Computed values

HSE06 on r2SCAN geometries run on amorphous InGaZnO₄, In atom (neighbours O at 2.09, 2.17, 2.19, 2.20, 2.33 and 2.60 Å; nearest metal Ga at 3.13 Å; 4.62 Å from the defect) at an O vacancy (charge +1; the missing O was bonded to 1 In, 1 Ga and 2 Zn; nearest metals Ga at 1.8 Å, Zn at 2.1 Å, Zn at 2.1 Å, In at 2.7 Å and In at 3.2 Å) (remark: a learned potential made the glass; this form is never the stable one in HSE06) finished: net s spin on the atom (in its PAW sphere) = 0.001 electrons, net p spin on the atom (in its PAW sphere) = 0.001 electrons, net d spin on the atom (in its PAW sphere) = 0.000 electrons